DFT results

1. a-SiO2 (4.1 OH/nm²), reaction O-H* + Ru(EtCp)(dmpd) → O-Ru(EtCp)* + Hdmpd (Ru(EtCp)(dmpd) = (2,4-dimethylpentadienyl)(ethylcyclopentadienyl)ruthenium), cell footprint 1.45 nm²: ωB97M-V//r2SCAN+rVV10 (remark: not checked against measurements; one patch of a glass that a learned potential made; the slab has a lower form) energy change of reaction from isolated reactants to adsorbed products -1.01 eV, reaction energy from the separated reactants to the separated products 0.68 eV, reaction energy including product desorption, relative to the separated reactants, with the surface annealed 0.59 eV, energy cost of desorbing the volatile by-product 1.69 eV
2. a-InGaZnO4, O atom (bonded to 1 In and 2 Ga; 2.76 Å from the defect) at an O vacancy holding two H (charge 0; as two H on metals; the missing O was bonded to 2 In and 1 Ga; nearest metals In at 2.0 Å, Ga at 2.0 Å, In at 2.9 Å, Ga at 3.6 Å and Ga at 3.9 Å): DFT-r2SCAN (remark: not checked against measurements; a learned potential made the glass; includes a lasting rearrangement of the glass; with the core hole its sign may differ) initial-state oxygen 1s core-electron binding energy minus its mean value in the film without defects -0.24 eV, ΔE_B(O 1s, initial state) with respect to the same site in the defect-free cell -0.24 eV